Ru8GeSi7 (P4/mmm) was studied in HISS, where its near-Fermi-level density of states (DOS, window half-width ≈ 0.4 eV) equals 0.114 states/eV per atom. BaGa4(100) (I4/mmm, tetragonal) (film 13.6 angstroms in thickness) was studied in DFT-PBEsol (remark: doubtful), where its near-Fermi-level density of states (DOS, window half-width ≈ 0.2 eV) equals 0.456 states/eV per atom. Cd2Ge2PAs3 (C2, monoclinic) was studied in DFT-PBEsol, where its formation energy from the elements equals -0.07 eV per atom. CaSnTeO6 (P312, trigonal) was studied in DFT-PBEsol, where its bulk modulus B0 equals 101 GPa. Within DFT-HSE06, Ca2AuGe2 (C2/m) is found to have a near-Fermi-level density of states (DOS, window half-width ≈ 0.4 eV) of 0.243 states/eV per atom. Within r²SCAN+SOC, a neutral Zr vacancy (site 1 of 2) in Zr2TaWC4 (P2/m, monoclinic) (32-atom host supercell, chemical potentials taken from the elemental phases) (remark: doubtful: it includes the strain energy of another functional's geometry) is found to have an E_f of 5.39 eV. Within DFT-r2SCAN, the (001) surface of BaAgSi (P213) (13.6 Å film) is found to have a WF of 3.32 eV. A substitutional vanadium atom in hexagonal close-packed ruthenium (1-in-36 replacement) was studied in DFT-r2SCAN, where its near-Fermi-level density of states (DOS, window half-width ≈ 0.4 eV) equals 0.795 states/eV per atom. Within MS2, cesium bromide(10-10) (P63/mmc, hexagonal) (film 12.9 angstroms in thickness) is found to have an E_vac − E_CBM of 0.60 eV. CrPd4(110) (I4/m, tetragonal) (film 4.3 angstroms in thickness) was studied in r²SCAN+SOC (remark: not the ground state), where its surface energy per unit area equals 1.86 J m-2. Sr3Bi2O (Cmcm, orthorhombic) was studied in SevenNet-0 (machine-learned potential), where its lowest optical phonon frequency at Γ (imaginary shown as negative) equals 12.50 1/cm. Neutral interstitial Pt in SnPt4Se10 (P-3m1, trigonal) (calculated in a cell of 45 atoms) was studied in rev-vdW-DF2 (remark: doubtful: the cells may differ in a second way, such as a distortion that only some of them made, so their differences needn't come from the stated change), where its near-Fermi-level density of states (DOS, window half-width ≈ 0.4 eV) equals 0.260 states/eV per atom.